Calculated properties

Ca on Zr's site next to N on O's site in monoclinic ZrO2 (P21/c) (in its lowest form at each charge) was studied in HSE06 hybrid DFT (remark: the supercell may bias an open shell's anisotropy; not checked against measurements), where its formation energy shift per percent of tensile biaxial (001) strain, q = +1, at E_F = E_V equals -146 meV/% and its formation energy change per unit tensile strain under [100] uniaxial stress, q = +1, E_F at the valence band maximum equals -72 meV/%.
Within r²SCAN on r²SCAN+rVV10 geometries, one Xe atom in amorphous Si46N32C26H28 (SiCN:H, [H] = 21 at.%) (at one cell's bottleneck, in a ring of 10 Si, 6 C and 4 N atoms, centred 1.83 Å from the nearest atom of the undisturbed glass, closest contact Xe to H 2.49 Å) (remark: not checked against measurements; the glass is a bond-switching model; counted from a lower form of the glass) is found to have a migration energy E_m (deepest site to the peak of the lowest-barrier path across the glass) of 1.83 eV.
Within LAK on r²SCAN geometries, an O atom (bonded to 2 In, 1 Ga and 1 Zn at 1.91 to 2.28 Å) in amorphous In-Ga-Zn-O (In:Ga:Zn = 2:1:2) (pristine, quenched model 7) (remark: such values missed their lab check; a learned potential made the glass) is found to have an electric quadrupole coupling constant C_Q of the O-17 nucleus of 1.75 MHz.
Within ωB97X-D3(BJ), the transition state of the gas-phase protolysis Ti(N(CH3)2)2Cl2 + N2H4 → Ti(N(CH3)2)2(NH2NH)Cl + HCl (S = 0 pathway, step 1 of 2) is found to have a length of the Ti–Cl bond that is cleaved in the reaction of 3.57 Å, a Mayer bond order of the reaction's scissile Ti–Cl bond of 0.11, a length of the H–N bond that is cleaved in the reaction of 1.04 Å, a Mayer bond order of the reaction's scissile H–N bond of 0.84, a d(Ti–N) for the bond formed by the reaction of 2.11 Å and a Mayer bond index of the Ti-N bond that the reaction creates of 0.97.
Within r2SCAN meta-GGA, iodine at an interstitial site in titanium silicide TiSi (Pnma) (minimum-energy configuration, I_Si plus kicked-out Si, I coordination 7 Ti + 4 Si, off-lattice host Si) is found to have a QTAIM atomic charge q(I) of -0.98 e and a QTAIM atomic basin volume of I of 23.8 Å^3.
Mg on Si's site in 3C-SiC (F-43m) (net spin 2 μB at charge 0 and 1 μB at charge -1) was studied in r2SCAN meta-GGA, where its total mass-weighted distortion ΔQ (0/-1) equals 0.65 amu^½ Å and its ΔR_max between charge states 0 and -1 equals 0.06 Å.
Within rev-vdW-DF2, Rh_5/m-WO3(001) (clean surface) (without surface reaction) (remark: the same calculation in r2SCAN+rVV10 missed its lab check; may include a change of the surface itself; the flat form isn't level) is found to have an energy of the non-flat (heaped or upright) geometry referenced to the flat-lying geometry of -1.82 eV.
rock-salt MgO co-substituted on the Mg site by 2 Al and 2 Li in 16 formula units (lowest-energy arrangement identified, zero stress, space group P4/mmm) was studied in DD-PBE0 on r²SCAN+rVV10 geometries (remark: not checked against measurements), where its calculated energy band gap equals 8.44 eV.
An O atom (bonded to 2 In and 2 Ga; 2.65 Å from the defect) at an O vacancy holding one H (charge -1; as H on metal; the missing O was bonded to 1 In and 2 Ga; nearest metals Ga at 2.0 Å, Ga at 2.2 Å, In at 2.3 Å, In at 2.8 Å and In at 3.5 Å) in amorphous In-Ga mixed oxide with a molar In-to-Ga ratio of 1:1 was studied in LAK on r²SCAN geometries (remark: such values missed their lab check; a learned potential made the glass; metals trap two of the electrons, and in HSE06 such forms are almost never as stable as charge +1; includes a lasting rearrangement of the glass), where its electric quadrupole coupling constant C_Q of the O-17 nucleus equals 3.01 MHz.
Within PBEsol at r²SCAN's lattice, the complex formed by hydrogen at an interstitial site and gallium substituting for aluminum in θ-Al2O3 (C2/m) (charge +1, C1 symmetry, local vibrational mode: the 2nd highest of 3, a bend or wag of H across its bonds to O and O) is found to have a harmonic mode frequency ω (100-site supercell, Brillouin zone sampled at one point) of 1426 cm-1.
Ti-doped 4H-SiC (P6₃mc, 1.56% of Si sites substituted, 7.6×10²⁰ cm⁻³) (ordered neutral k-site dopants, 4 C neighbors, undoped-host lattice (r2SCAN), site sym. 3m, w/o SOC) was studied in TASK on r²SCAN geometries (remark: not checked against measurements; another form is close in energy, and other methods may prefer it), where its conduction band edge shift ΔE_c on doping (lowest split level) equals -0.091 eV, its spectral weight (split conduction band edge, lowest level) equals 53 %, its shift with doping of the next-to-lowest level of the split conduction band minimum (CBM) equals 0.002 eV, its spectral weight of the first excited sublevel of the split conduction band minimum (CBM) equals 31 %, its energy shift due to doping of the third-lowest-lying level of the split conduction band bottom equals 0.207 eV and its w_3 of the split conduction band minimum equals 10 %.
Within r²SCAN ΔSCF on r²SCAN+rVV10 geometries, an O atom (in C10H10O3Sc; bonded to C and O; accepting an H bond from O; one of 2 alike) of the adsorbed product of the step O-Sc(C5H5)2* + O3 → O-Sc(C5H5)(C5H5O3)* (earlier: ScCp3 binds at O-H and loses Cp as CpH) on α-cristobalite SiO2(101) with 4.9 single silanols per nm² (coverage 0.61 per nm²) (remark: not checked against measurements; the product may have lower forms; less sure, as electrons probably drifted into a level that the hole pulls down) is found to have a ΔBE(O 1s) vs. O bonded to O in O3(g) of -3.04 eV and a final-state relaxation contribution to the O 1s chemical shift referenced to O bonded to O in the free O3 molecule of -2.10 eV.
RP-phase Sr5Ti4O13 with 2 of its Ti exchanged for Al and 1 O removed, per 2 formula units (lowest-energy arrangement found, stress-free, space group C2, axes of the ideal Ruddlesden-Popper cell with a ≤ b) was studied in GGA-PBEsol (remark: the same calculation in PBEsol on the r2SCAN+rVV10 structure missed its lab check), where its optical dielectric constant along the a axis equals 5.23, its ε^∞_bb equals 5.23 and its cc component of the high-frequency dielectric tensor ε_∞ equals 5.10.
S_Si–H complex near the SiO2/Si(001) interface (model 3) (in the silicon, 3.7 Å away from interface 1) was studied in r2SCAN meta-GGA (remark: one site in one model; not checked against measurements), where its binding energy E_b (> 0 if bound) with respect to the H interstitial 8.3 Å deep in Si, for E_F at the Si VBM equals 1.65 eV, its energy released on capture of an interstitial H atom from 8.3 Å inside the Si with the Fermi level midway between the VBM and CBM of Si equals 2.03 eV and its H binding energy referenced to an interstitial site 8.3 Å inside the Si (Fermi energy at the CBM of Si, positive if favorable) equals 1.70 eV.
Gallium substituting for germanium in rutile GeO2 (net spin moment: 1 μB for charge 0, 0 μB for charge -1) was studied in HSE06 hybrid DFT (remark: from an extrapolated curve; such values missed their lab check), where its lattice relaxation energy in charge state 0, starting from the relaxed structure of charge state -1 equals 0.90 eV and its Huang-Rhys parameter for charge state 0, from the relaxed geometry of charge state -1 equals 19.
The complex formed by hydrogen at an interstitial site and a vacant oxygen site in monoclinic HfO2 (P21/c) (3-coordinate O site, mean O–Hf bond length 2.08 Å, spin-only moments 0 μB (charge +3) and 1 μB (charge +2)) was studied in HSE06 hybrid DFT (remark: one charge is never the lowest (negative U); the pair isn't bound at some charges; the host also self-traps holes; such barriers missed their lab check, and real ones can be far lower), where its ΔE_b for hole capture, q = +2 (classical, from potential energy curves along the configuration coordinate) equals 1.20 eV and its Marcus barrier for hole capture in charge state +2 equals 1.02 eV.
An O atom (bonded to 1 In and 2 Zn; 3.53 Å from the defect) at an O vacancy (charge +2; the missing O was bonded to 1 In and 2 Zn; nearest metals Zn at 1.9 Å, Zn at 2.2 Å, Zn at 2.6 Å, In at 3.0 Å and In at 3.4 Å) in amorphous In-Ga-Zn oxide (In:Ga:Zn = 1:1:4) was studied in HSE06 on r²SCAN geometries (remark: such values missed their lab check; a learned potential made the glass), where its electric quadrupole coupling constant C_Q of the O-17 nucleus equals 5.07 MHz.
An O atom (bonded to 2 In and 2 Zn; 3.34 Å from the defect) at interstitial H (charge -1; as H on metal; nearest metals Zn at 1.7 Å, In at 1.9 Å, Zn at 2.8 Å, Zn at 3.0 Å and Zn at 3.4 Å) in amorphous In-Zn mixed oxide with a molar In-to-Zn ratio of 2:1 was studied in r2SCAN meta-GGA (remark: not checked against measurements; a learned potential made the glass; usually not the lowest form at this charge; includes a lasting rearrangement of the glass; without the cell's charged background, about 0.2 eV higher per unit of positive charge; with the core hole its sign may differ), where its O 1s BE shift (initial state only) vs. mean O BE of the defect-free film equals 0.12 eV and its initial-state O 1s core-level binding energy shift relative to the same atom in the defect-free structure equals 0.35 eV.
Within r²SCAN+rVV10 on rescaled rev-vdW-DF2 geometries, subsurface interstitial F under the W(110) surface (the most weakly bound atom of an adsorbed layer of 10.5 F atoms/nm² (6 per cell), with the others left on the surface, most stable site 2.15 to 4.3 Å deep) (remark: the same calculation in rev-vdW-DF2 missed its lab check on pure metals) is found to have an energy relative to the F adatom of 6.46 eV.
Tl-doped ZnO (P63mc, 6.25% of Zn sites substituted, 2.6×10²¹ cm⁻³) (regularly spaced neutral dopants, constrained to the pristine r2SCAN cell, no SO coupling) was studied in TASK on r²SCAN geometries (remark: not checked against measurements; its carriers are neither clearly free nor bound), where its mean energy of the minority-spin Tl s level in the conduction band (above the valence band edge) equals 2.28 eV, its bottom of the minority-spin Tl s level in the conduction band (above the valence band edge) equals 1.23 eV, its top of the minority-spin Tl s level in the conduction band (above the valence band edge) equals 2.62 eV, its filling of the minority-spin Tl s level in the conduction band equals 17 % and its share on Tl of the minority-spin Tl s level in the conduction band equals 34 %.
A hydroxyl's O at an O vacancy holding two H (charge +2) in amorphous Ga-Zn oxide (Ga:Zn = 1:1) was studied in LAK ΔSCF on r²SCAN geometries (remark: a learned potential made the glass; without the cell's charged background, about 0.2 eV higher per unit of positive charge; some sites include a lasting rearrangement of the glass), where its O 1s ⟨ΔE_b⟩ over 8 sites (zero at the mean O binding energy of the film without defects) equals 1.66 eV, its shift in O 1s core-electron binding energy (ΔCEBE) from the O average of the film without defects, minimum of 8 sites equals 1.36 eV, its O 1s core-level binding energy shift relative to the O average in the defect-free film (maximum over 8 sites) equals 2.10 eV, its mean O 1s binding energy of the 3 sites bound to 2 Ga minus that of all O atoms in the defect-free film equals 1.90 eV and its mean O 1s binding energy of the 3 sites bound to 3 Zn minus that of all O atoms in the defect-free film equals 1.51 eV.
GaAlAs2 (P-4m2) with Zn on 3.12% of the Ga sites (3.4×10²⁰ cm⁻³) (ordered alloy, periodic array of neutral dopants, at the undoped r2SCAN lattice, no spin-orbit coupling) was studied in TASK on r²SCAN geometries (remark: not checked against measurements), where its impurity scattering potential for holes (rms matrix element times cell volume) at q = 0.48 Å⁻¹ and 0.17 eV from the valence band edge equals 49 eV Å³.
grain-boundary diffusion of Cl along the Σ11 (113)[1-10] symmetric tilt boundary of fcc Ir was studied in RPBE (remark: the same calculation in r2SCAN missed its lab check), where its [1-10] diffusion activation energy, migration plus any defect formation equals 2.25 eV, its [33-2] diffusion activation energy, migration plus any defect formation equals 3.03 eV, its activation energy difference relative to bulk diffusion, along the easiest direction equals -0.73 eV and its E_a,gb(min) − E_a,bulk + ΔE_seg equals -1.74 eV.
Within r²SCAN molecular dynamics, the recoil ejection of NH3 from the surface of GaN(0001) fully capped at the top Ga atoms by NH2 (three in four) and NH3 (one in four) (single trajectory, recoil energy 2.521 eV, whole NH3 group kicked along the outward surface normal, 1 N–Ga bond to the surface, group's N atom 0.55 Å below the topmost atom, 1.05 nm² cell, 0 K) (remark: may be off, as the trajectory didn't conserve energy well) is found to have a force pulling the NH3 fragment back toward the surface at 134.8 fs of 0.01 eV/Å.